DFT results

[RPBE] P atom replacing Mo at the coincident-lattice interface between tetragonal MoSi2(110) and the Si-terminated (111) face of 3C-SiC, one solute atom per 0.71 nm², matched at 4:9 surface cells, rotated by 0.1°, SiC strained by -2% and -2.3% (remark: the same calculation in r2SCAN missed its lab check; an idealized interface, with no sites tried inside the SiC; includes a transfer of charge that parted faces wouldn't have): Rice-Wang embrittlement energy per solute atom, signed negative for embrittlers and positive for cohesion enhancers, solute ending up on the SiC fracture surface = -3.16 eV
[RPBE] Zn at the Ir/TiN coincidence phase boundary with (111) planes facing each other and N-terminated TiN, one solute atom per 1.02 nm², matched at 16:13 surface cells, rotated by 13.9°, TiN strained by 0.8% and 0.8% (remark: the same calculation in r2SCAN missed its lab check; an idealized interface, with no sites tried inside the TiN): Rice-Wang embrittlement energy per solute atom, signed negative for embrittlers and positive for cohesion enhancers, solute ending up on the TiN fracture surface = 0.56 eV
[GGA-PBEsol] Ru segregated at the Σ5 (310)[001] symmetric tilt grain boundary in bcc W, one solute atom per 0.79 nm² (remark: only its sign in r2SCAN was checked against measurements): solute-induced change in the work of separation per solute atom in the Rice-Wang model, solute staying where cleavage leaves it (negative = embrittling) = -0.44 eV
[RPBE] Sc impurity at the bcc-Mo Σ19(116)[1-10] STGB, one solute atom per 0.61 nm² (remark: only its sign in r2SCAN was checked against measurements): solute-induced change in the work of separation per solute atom in the Rice-Wang model, solute staying where cleavage leaves it (negative = embrittling) = 0.45 eV